amorphous ternary oxide containing indium and gallium in a mole ratio of 1 to 1, O atom (bonded to 2 In and 1 Ga; 3.06 Å from the defect) at an O vacancy (charge +2; the missing O was bonded to 3 Ga; nearest metals Ga at 2.0 Å, Ga at 2.2 Å, Ga at 2.3 Å, Ga at 3.2 Å and In at 3.5 Å); DFT (r2SCAN) (remark: such values missed their lab check; a learned potential made the glass); ¹⁷O QCC (C_Q) 4.43 MHz; EFG asymmetry parameter η 0.57
bare CoSi2(111), ending in a Si-Co-Si trilayer, ordered monolayer of the phosphonic acid C6H7O3P (R-PO(OH)2 → RPO3H* + ½ H2, R = phenyl), packing density 3.28 molecules/nm², 2 per supercell; BEEF-vdW on rev-vdW-DF2 geometries (remark: this kind of calculation missed its lab check; such changes were mostly too negative; a proton has passed between the heads, so the equation gives their average form); work function difference (coated minus uncoated) -1.55 eV